We ran GW (G0W0 from LDA) on 2H-WTe2 (#194) and found that its computed band gap is 1.18 eV. As measured, WTe2 (1T') has a band gap of 0.06 eV (monolayer, film, epitaxial, approximate, spin-orbit gap, STS and ARPES).
We ran GW (G0W0 from PBE) on cubic Na3SbS4 (-2% [111] uniaxial strain) and found that its computed band gap is 3.37 eV.